## bare Al(111) surface, surface Al atom (bonded to 9 Al, and to O of the adsorbate; 0.3 Å above the adsorbate-free surface's top heavy atom) beside intact adsorbed MeOH, at a coverage of 0.91/nm²
r2SCAN+rVV10 results
shortest Al-Al bond distance: 2.81 angstrom
largest bond length d(Al–Al): 3.00 angstrom
r(Al_surf–O_ads): 2.05 angstrom

## low-density a-InGaZnO₄ model with ρ = 5.53 g·cm⁻³, O atom (bonded to 2 In, 1 Ga and 1 Zn; 3.73 Å from the defect) (the lower in coupling of 2 such) at interstitial H (charge +1; as a hydroxyl; nearest metals Zn at 2.3 Å, Zn at 2.4 Å, In at 2.5 Å, Ga at 2.7 Å and Ga at 3.4 Å)
HSE06 on r2SCAN geometries results
remark: such values missed their lab check; a learned potential made the glass
C_Q (e²qQ/h) of ¹⁷O: 2.90 MHz

## HfO₂:Sc (Pca2₁, 12.5% cation-site substitution, 3.12% of O sites vacant for charge balance), (001) film, -2% biaxial strain, Hf₂₈Sc₄O₆₂ SQS cell, single domain, axis 1 = long axis, axis 3 ∥ P (fluorite reference)
r2SCAN+rVV10 results
remark: not checked against measurements
elastic modulus C44: 86 GPa
elastic modulus C55: 84 GPa
elastic modulus C66: 127 GPa

## α-Al₂O₃ (space group R3̄c, no. 167), antimony substituting for aluminum, charge +1, spin 1/2, about C3 symmetry, nucleus: Al with 6 O at 1.84 to 1.98 Å, 3.25 Å from the atom with the most spin, mean of 3 alike
DD-PBE0 on HSE06 geometries results
remark: this charge is never the stable one; the isotropic part lacks core polarization
isotropic hyperfine parameter a for ²⁷Al: -3.59 MHz
axial hyperfine coupling constant b of ²⁷Al with A∥ = a + 2b: 0.46 MHz

## Ga/Lu co-substituted wurtzite AlN with cation-site fractions of 12.5% Ga and 12.5% Lu, zero stress, single Al₃₆Ga₆Lu₆N₄₈ SQS, monodomain state
LDA results
remark: the same calculation in r2SCAN+rVV10 missed its lab check
33 component of the piezoelectric strain tensor d: 8.6 pm/V
31 component of the piezoelectric strain tensor d: -3.6 pm/V
15 component of the piezoelectric strain tensor d: -3.7 pm/V
d33,f piezo coefficient of a clamped thin film (c-axis direction): 5.64 pm/V

## gas-phase reaction NH2I → NH2 + I
CCSD(T)//PBE0-D3(BJ) results
remark: not checked against measurements
bond-breaking enthalpy at 298 K: 178.7 kJ mol⁻¹

## β-Si₃N₄, bismuth substituting for silicon, overall spin moment 0 μB when the defect charge is +1, 1 μB when it is 0
DD-r2SCAN results
remark: one charge is never the lowest (negative U); such values missed their lab check
PL band width W(0 K) for electron capture by the +1 state: 0.64 eV
emission linewidth at 0 K for hole capture by the 0 charge state: 0.60 eV

## bare Mo(110) as against amorphous SiO₂ with 4.1 × 10¹⁴ OH/cm², initial uptake of Mo(C6H6)2 after the inhibitor acetylacetone (enol) (100 Pa; a full layer wherever it stays), gas-phase precursor at a pressure of 10 Pa
transition-state theory on r2SCAN+rVV10 (no better than guessing on published processes) results
remark: this method missed its lab check on sticking probabilities; first steps on ideal surfaces, not a film's selectivity; one patch of a glass that a learned potential made; the limits are for a further step that takes 1 s or no time; the slab has a lower form; this approach missed its lab check on selectivity; uptake on Mo(110) is rough; uptake on SiO2 may be too low
lower limit of log10 r_uptake(Mo(110)) − log10 r_uptake(SiO₂) at 150 °C: -19.2
lower limit of log10 r_uptake(Mo(110)) − log10 r_uptake(SiO₂) at 250 °C: -14.9
lower limit of log10 r_uptake(Mo(110)) − log10 r_uptake(SiO₂) at 350 °C: -11.9
upper estimate of log10 of the uptake rate on Mo(110) relative to SiO₂ at 150 °C: -16.3
upper estimate of log10 of the uptake rate on Mo(110) relative to SiO₂ at 250 °C: -9.9
upper estimate of log10 of the uptake rate on Mo(110) relative to SiO₂ at 350 °C: -5.6

## DyAlO₃ in the ilmenite (FeTiO3-type) structure, fully relaxed, space group R3̄
HSE06 on r2SCAN+rVV10 geometries results
remark: not checked against measurements; the ilmenite-type cell's phonons weren't tested; 4f levels left out
theoretical band-gap energy: 6.45 eV

## InP (space group F-43m), P vacancy at the antiphase boundary on (110), after sliding sideways from the ideal structure, charge +1
HSE06 on r2SCAN geometries results
remark: not checked against measurements
ΔE_seg (site adjacent to the fault plane, nearest position, negative = segregation favored): -0.607 eV

## single Al adsorbate per surface cell on the (110) surface of CsCl-type RhAl, lateral cell area of 100 Å²
r2SCAN results
mean aluminum–aluminum bond length between added atoms and the underlying surface: 2.84 angstrom
mean Rh–Al bond distance across the interface between added atoms and substrate: 2.36 angstrom

## bare NiAl(110), F atom (bonded to 2 Al of the surface) of reacted CF2 (split into CF (on Al and Ni) and F (on Al)), coverage 1.08 per nm²
PBEsol ΔSCF on r2SCAN+rVV10 geometries results
remark: not checked against measurements; other products may be lower
F 1s BE shift (after adding the work function of the surface without adsorbates, reference: F attached to C in CF₂ vapor): -5.85 eV

## aqueous cleavage of the Al-O bond of Al(OH)2(H2O)-OSi(OH)3 (a cluster model of a silicate of Al) by acetic acid, plus 3 explicit H2O, etchant conc. 1 M, route beginning with attachment of the incoming group to the metal
r2SCAN-D4/SMD//B3LYP-D4 results
remark: this method missed its lab check; includes the metal's uptake of water; the metal may hold too few waters; forms with a further bridge, which can be much lower, were left out
G_rel of the product complex (25 °C, reference: infinitely separated reactants): -7.0 kJ mol⁻¹

## rutile TiO₂ with 4 In_Ti and 2 V_O per 8-f.u. cell, lowest arrangement found, stress-free, space group Imma, the ideal rutile cell's axes a ≤ b
LDA results
remark: the same calculation in PBEsol on the r2SCAN+rVV10 structure missed its lab check; the rutile cell is probably only metastable
electronic dielectric constant along a: 4.69
ε∞ along b: 4.69
c-axis electronic dielectric constant: 5.37

## the gas-phase dissociative electron attachment e⁻ + GeCl2(NMe2)2 → GeCl(NMe2)2 + Cl⁻
r2SCAN-D4//ωB97X-D3(BJ) results
remark: not checked against measurements
Eth (thermochemical, 0 K): 0.34 eV

## aqueous-phase reaction CH₂N₄ = CHN₄⁻ + H⁺, ligand, in any protonation state: tetrazolate
ωB97M-V/SMD//B3LYP-D4 with no outer waters and a literature proton hydration energy results
remark: this method missed its lab check; the method's mean absolute error on like measurements is 3.0 log units
−log Ka at 25 °C: 5.9
standard-state reaction Gibbs free energy (25 °C): 33.7 kJ mol⁻¹

## hydrogen-passivated Si(100)-2×1 surface with a single H on every dimer atom, N atom (in C2H6N; bonded to 2 C, and to Si of the surface) of the adsorbed product of the step Si-H* + HfCp(NMe2)3 → Si-NMe2* + HfH(C5H5)(NMe2)2, at a coverage of 0.85/nm²
HSE06 ΔSCF on r2SCAN+rVV10 geometries results
remark: not checked against measurements; the product may have lower forms
N 1s BE shift with respect to N attached to 2 C and one Hf in the free CpHf(NMe2)3 molecule: -0.15 eV

## alpha-quartz GeO₂, zinc substituting for germanium
r2SCAN results
remark: the spin is unsure; this charge state isn't settled
m_loc(Zn), q = 0, PAW-sphere projection: 0.18 Bohr magnetons

## a-SiO₂ functionalized with OH at 4.1 groups/nm², N atom (in C5H9N2, which has no bond to the surface; bonded to 3 C; one of 2 alike) of reacted 1,3-dimethylimidazol-2-ylidene (turned into C5H9N2 (with H from the slab, with no bond to the surface)), at a coverage of 0.69/nm²
r2SCAN on r2SCAN+rVV10 geometries results
remark: one small patch, and a learned potential made the glass; the surface is metastable, as it has a lower form; other products may be lower
Bader effective charge of nitrogen in the ground state: -1.34 e
Q_Bader of N (final state, incl. core-hole charge): -1.21 e
adsorbate Bader electron gain in the core-hole state (overstates charge transfer): 0.07

## reaction H2* → 2 H* on Ru(0001) precovered with 1.3 dmbd per nm², 1.59 nm² cell, dmbd: 2,3-dimethylbutadiene
optB88-vdW//rev-vdW-DF2 results
remark: not checked against measurements
ΔE_rxn (species adsorbed separately): -0.53 eV

## wurtzite Al₀.₈₃Sc₀.₁₇N with oxygen substituted on 6.25% of anion sites and a compensating cation-vacancy concentration of 2.08% of cation sites, no applied stress, one SQS realization with cell contents Al₃₉Sc₈N₄₅O₃
r2SCAN results
remark: the same calculation in r2SCAN+rVV10 missed its lab check
ε∞ perpendicular to c: 4.45
optical dielectric constant along the c-axis: 4.70

## gaseous Si(OH)⁺, singlet, cation of: hydroxosilicon
ωB97X-D3(BJ) results
q_Hirshfeld(Si): 0.92 e
Hirshfeld charge on the OH ligand: 0.08 e

## one Cr atom on free-standing monolayer 1H-MoS2 with a vacancy of one Mo and all its six S neighbours, where it lands, in a periodic sheet of 74 atoms
r2SCAN+rVV10 results
top filled electronic level, measured from the vacuum level on the side where the atom sits: -5.83 eV
E_LUMO vs. vacuum level on the side with the atom: -5.53 eV

## the gas-phase dissociation GaMe(NH2) → GaMe + NH2
B2GP-PLYP-D3(BJ)//ωB97X-D3(BJ) results
remark: not checked against measurements
dissociation energy at 0 K: 2.13 eV